Simulation summary

a HfTi<sub>2</sub>N<sub>4</sub>(023) slab (Cmcm) was studied in r2SCAN+rVV10, where its E<sub>surf</sub> equals 2.0 J/m^2.
In experiments on BP (F-43m), the cohesive energy is 984 kJ/mol (heats of formation). zinc-blende BP (F-43m) was studied in AFQMC on cohesion (with the RPA's size correction), where its atomisation energy per atom calculated with AFQMC equals 5.26 eV atom⁻¹ and its relative correlation contribution to the cohesive energy equals 35 %.